According to PBE, the (0 0 1) facet of MoW₂ [Fmmm] (20.0 Å film) (remark: doubtful: it includes the strain energy of another functional's geometry) has a surface energy per unit area of 3.14 J m⁻². According to PBE+D3(BJ), the (0 1 0) facet of Al₄P₃As [Cm] (7.8 Å film) (remark: doubtful: it includes the strain energy of another functional's geometry) has a surface energy per unit area of 1.08 J m⁻². At the PET-OMat-S (machine-learned potential) level, Mo₂Nb₂Se₃S₃ [Pm] shows a formation energy of -0.76 eV per atom. According to PET-OMat-S+D3(BJ) (machine-learned potential), the neutral gallium vacancy in CuAu-ordered AlGaN₂ (32-atom cell, from the pure elements) has a formation enthalpy of 7.79 eV.